First-principles data

the gas-phase dissociative ionization e⁻ + AsH2Ph → AsHPh⁺ + H + 2 e⁻ by CCSD(T)//ωB97X-D3(BJ) (remark: not checked against measurements) → thermodynamic threshold energy at 0 K 10.58 eV
the gas-phase dissociative electron attachment e⁻ + HfCl2Br2 → HfCl2Br + Br⁻ by CCSD(T)//ωB97X-D3(BJ) (remark: not checked against measurements) → thermodynamic threshold energy at 0 K 1.24 eV
e + HONO → OH + NO+ + 2e (dissociative ionization, gas phase), parent molecule: nitrous acid by r2SCAN-D4//ωB97X-D3(BJ) → thermodynamic threshold energy at 0 K 11.72 eV
H-atom loss on electron ionization of gaseous GaHCl2 (products: GaCl2⁺ + H + 2 e⁻) by CCSD(T)//ωB97X-D3(BJ) (remark: not checked against measurements) → thermodynamic threshold energy at 0 K 11.45 eV